Simulation summary

Formula & Space group & System & Method & Remark & Distance of the titanium atom from its nominal lattice position [angstrom] \\
\hline
C & Fd-3m & Ti on C's site, charge -1, 1 unpaired electron & r²SCAN & rough, as its electronic state depends on the k-points & 0.01 \\